Calculated properties

Al₂GaAsSb₂ (Imm2) (at a pressure of 1.5 GPa) was studied in PET-OMat-S (machine-learned potential) (remark: without LO-TO splitting), where its highest-frequency Γ mode without LO–TO splitting equals 348 1/cm.
LiSbS₃ (R3c) was studied in PBE (remark: without LO-TO splitting), where its highest-frequency Γ mode without LO–TO splitting equals 314 1/cm.